DFT results

We ran LDA on Ni2H (R-3m) (-0.5% uniaxial strain along [0001]) and found that its density of electronic states g(E) within roughly 0.2 eV on either side of the Fermi level is 1.177 states/eV per atom, its mean carrier speed at the Fermi energy is 2.126 10⁵ m/s, its electron spin polarization in an energy window around E_F is -43.06 % and its largest on-site spin moment is 0.185 μB.